Calculated properties

As1 P3 Si2 Zn2 [C2]
functional: HSE
remark: doubtful: it includes the strain energy of another functional's geometry
mixing energy relative to ZnSiP2 and ZnSiAs2 in the I-42d structure: 4.248 meV/atom

As1 P1 Si1 Zn1 [I212121]
functional: r2SCAN+SOC
mixing energy relative to ZnSiP2 and ZnSiAs2 in the I-42d structure: 7.996 meV/atom